* Ba3Rh4Sn4 (space group I-43m): DFT-r2SCAN unscreened plasma energy of free electrons 2.11 eV, lowest plasmon 11.30 eV, sunlight absorbed by an opaque piece 49 %, daylight through a 10 nm film 30 %, mean interband ε2 from 800 to 2500 nm 30
* rhombohedral Zn2AuMgY4 (space group R-3m, No. 166): DFT-r2SCAN unscreened plasma energy of free electrons 3.38 eV, lowest plasmon 12.19 eV, sunlight absorbed by an opaque piece 46 %, daylight through a 10 nm film 27 %, width of hyperbolic range 0.00 eV, mean interband ε2 from 800 to 2500 nm 26
* Ca2MgPt2Sn3 (space group Cm): DFT-r2SCAN unscreened plasma energy of free electrons 3.90 eV, least unscreened plasma energy over polarisations 3.45 eV, lowest plasmon 12.88 eV, plasmonic quality −ε1/ε2 at 633 nm 0.04, sunlight absorbed by an opaque piece 45 %, daylight through a 10 nm film 27 %
* tetragonal Al5Ga2Ag (space group I4/mmm, No. 139): DFT-r2SCAN unscreened plasma energy of free electrons 8.50 eV, lowest plasmon 15.16 eV, plasmonic quality −ε1/ε2 at 633 nm 1.7, sunlight absorbed by an opaque piece 12 %, daylight through a 10 nm film 9 %, width of hyperbolic range 0.00 eV